Simulation summary

Compound & Space group & Functional & Remark & Formation energy [eV per atom] \\
\hline
triclinic SnPbGePAs & P1 & optB86b-vdW & - & 0.03 \\
orthorhombic AlTi2O5 & Cmcm & DFT (LDA) & doubtful: it includes the strain energy of another functional's geometry & -3.45 \\
orthorhombic InAl3Au2Ag & Amm2 & PET-OMAD-S (machine-learned potential) & - & -0.09 \\
hexagonal WNiP2 & P63/mmc & DFT (LDA) & - & -0.59 \\
trigonal Al2Ga4As3P3 & P3m1 & DFT-r2SCAN & - & -0.55 \\
tetragonal PdUAs2 & P4/nmm & SCAN+rVV10 & doubtful: it includes the strain energy of another functional's geometry & -0.62 \\
rhombohedral SnBiPS6 & R3 & DFT (LDA) & doubtful: it includes the strain energy of another functional's geometry & -0.29 \\
rhombohedral Cu3Co2 & R-3m & DFT-PBEsol & - & 0.05 \\
Si4Se5S & C2/m & DFT-HSE06 & doubtful: it includes the strain energy of another functional's geometry & -0.13 \\
monoclinic Al15La3Si5O37 & Cc & DFT-HSE06 & - & -3.02 \\
trigonal Re2TaS4Se2 & P3m1 & PET-OMat-S (machine-learned potential) & doubtful: it includes the strain energy of another functional's geometry & -0.43 \\
tetragonal FeLuC2 & P4/nmm & DFT-PBEsol & - & -0.31 \\
monoclinic OsS2Br12 & C2/m & rMS-RPBEl & doubtful: it includes the strain energy of another functional's geometry & 0.10 \\
tetragonal Pt9Fe7 & I4/mmm & DFT-HSE06 & not the ground state & -0.48 \\
tetragonal MoFeS4Cl & P4/nmm & r2SCAN+rVV10 & - & -0.47 \\
rhombohedral Ni4Pt3 & R3 & DFT-PBEsol & - & -0.04 \\